compound & theory & remark & result \\
\hline
Pd monomer on Zn(0001) & r2SCAN+rVV10 & this method missed its lab check on barriers & hopping diffusion barrier in the easiest direction 0.062 eV \\
single adsorbed copper atom on (111)-oriented nickel strained 1.5% in biaxial tension & RPBE & not checked against measurements & hopping diffusion barrier in the easiest direction 0.069 eV \\
Os monomer on Ti(0001) & RPBE & the same calculation in r2SCAN+rVV10 missed its lab check on barriers & hopping diffusion barrier in the easiest direction 0.273 eV \\
single In adatom on clean ZrN(100) & r2SCAN+rVV10 & this method missed its lab check on barriers; the program warned about an electronic state & hopping diffusion barrier in the easiest direction 0.662 eV \\
a single Fe adatom on bare AlN(10-10) & PBEsol & the same calculation in r2SCAN+rVV10 missed its lab check on barriers & hopping diffusion barrier in the easiest direction 0.379 eV; hopping diffusion barrier in the second easiest direction 1.472 eV \\
one Co adatom on the Ag(111) surface biaxially compressed by 1.5% & PBEsol & not checked against measurements & hopping diffusion barrier in the easiest direction 0.067 eV \\
Zn monomer on Hf(0001) & PBEsol & the same calculation in r2SCAN+rVV10 missed its lab check on barriers & hopping diffusion barrier in the easiest direction 0.161 eV \\
Mn monomer on W(211) & RPBE & the same calculation in r2SCAN+rVV10 missed its lab check on barriers & hopping diffusion barrier in the easiest direction 0.393 eV; hopping diffusion barrier in the second easiest direction 1.253 eV; barrier for exchange with a surface atom 1.981 eV \\
one W adatom on the Al(111) surface biaxially compressed by 3% & RPBE & not checked against measurements; the adatom is metastable, as it's lower once it enters or rearranges the surface & hopping diffusion barrier in the easiest direction 0.511 eV \\
one adsorbed V atom on an Pt(100) substrate & r2SCAN+rVV10 & this method missed its lab check on barriers; functionals disagree on its spin & hopping diffusion barrier in the easiest direction 1.374 eV; barrier for exchange with a surface atom 0.359 eV \\
a single Ag adatom on Cu(100) under 3% of biaxial compression & RPBE & not checked against measurements & hopping diffusion barrier in the easiest direction 0.294 eV \\
a single Ti adatom on Fe(100) & RPBE & the same calculation in r2SCAN+rVV10 missed its lab check on barriers; a lower route may have been missed; functionals disagree on its spin & hopping diffusion barrier in the easiest direction 0.380 eV; barrier for exchange with a surface atom 0.860 eV \\